Computed values

Mg2YPt2 (space group I4/mmm) / PET-OMat-S (machine-learned potential) / incompressibility: 91 GPa
orthorhombic GaIrRuCa2Si (space group Pmm2, orthorhombic) / HSE / incompressibility: 65 GPa
monoclinic InPdPt (space group C2/m, monoclinic) / PET-OMAD-S (machine-learned potential) / incompressibility: 167 GPa
monoclinic MoW2Ta2 (space group C2/m, monoclinic) / PET-MAD-S 1.6 (machine-learned potential) / incompressibility: 191 GPa
tetragonal magnesium gallium selenide (MgGa2Se4) (space group P-42m, tetragonal) / GGA-PBEsol / incompressibility: 40 GPa
orthorhombic Hg2ZnTe3 (space group I212121, orthorhombic) / Stillinger-Weber (force field) / incompressibility: 53 GPa
CaEuPdPtGe6 (space group Amm2) / PET-OMat-S (machine-learned potential) / incompressibility: 76 GPa
tetragonal CuSiP2 (space group I-42d, tetragonal) / PET-MAD-S 1.6 (machine-learned potential) / incompressibility: 93 GPa